## ferroelectric lithium metaniobate, Ar interstitial
DD-RSH-CAM results
shortest Ar–Li bond length, q = +3: 2.17 Å